DFT results

compound & system & functional & remark & result \\
\hline
the reaction SiH2OH* → SiH2* + OH* on Mo(111) & - & rev-vdW-DF2 & not checked against measurements & surface reaction energy ΔE, each adsorbate in its own cell -0.11 eV \\
amorphous hydrogenated silicon carbonitride (a-SiCN:H) containing 39 at.% hydrogen (Si$_{36}$N$_{22}$C$_{28}$H$_{54}$ model) & reaction Si-H + HCl → Si-Cl + H2 of one molecule with one Si-H bond, scission of one typical 1.5 Å bond, first shell of attacked Si: 1 H + 1 N + 2 C, of departing H: 1 Si & PBE0-D3(BJ) on r²SCAN+rVV10 geometries & the same calculation in r2SCAN+rVV10 missed its lab check on reaction energies; the glass is a bond-switching model & ΔE$_{r}$ (free gas + empty glass → reacted glass + free gaseous byproduct, < 0 if favorable) -1.03 eV \\
β-Si$_{3}$N$_{4}$(0001) with surface group densities of 6.0 nm⁻² (OH) and 6.0 nm⁻² (NH) & reaction O-H* + Ru(acac)3 → O-Ru(acac)2* + Hacac (Ru(acac)3 = tris(acetylacetonato)ruthenium), surface cell area 1.50 nm² & rev-vdW-DF2//r²SCAN+rVV10 & not checked against measurements; the slab has a lower form & adsorbed-product state energy with respect to the isolated reactants -0.60 eV; overall reaction energy, separated reactants to separated products 0.57 eV; byproduct desorption energy, E$_{des}$ 1.18 eV \\
the reaction SiH3F* → SiH2F* + H* on Si-terminated Mo3Si(110) & - & optB88-vdW//rev-vdW-DF2 & not checked against measurements & surface reaction energy ΔE, each adsorbate in its own cell 0.35 eV \\